Task: estimate the PET-OMat-S (machine-learned potential) result for KRbLaYTe$_4$ (space group P2/m) (-1.6% biaxial strain in the (001) plane).
Answer: total energy per atom referenced to zero strain 3.167 meV atom⁻¹ and mean biaxial stress (tension positive) -0.823 GPa

Task: estimate the PET-OMat-S (machine-learned potential) result for Co$_2$AlGe$_2$ (space group P$\bar{3}$m1) (-2% biaxial strain in the (0001) plane).
Answer: total energy per atom referenced to zero strain 8.695 meV atom⁻¹ and mean biaxial stress (tension positive) -5.252 GPa

Q: What does r2SCAN give for ordered Cd$_{0.5}$Mg$_{0.5}$S$_{0.5}$Se$_{0.5}$ (space group R3m) (+1.5% biaxial strain in the (0001) plane, other dimensions held)?
A: The total energy per atom referenced to zero strain is 4.437 meV atom⁻¹ and the mean biaxial stress (tension positive) is 1.784 GPa.

Task: estimate the PBEsol result for RhPt$_2$Zn (space group Cmmm) (-1.5% biaxial strain in the (001) plane) (remark: doubtful).
Answer: total energy per atom referenced to zero strain 9.788 meV atom⁻¹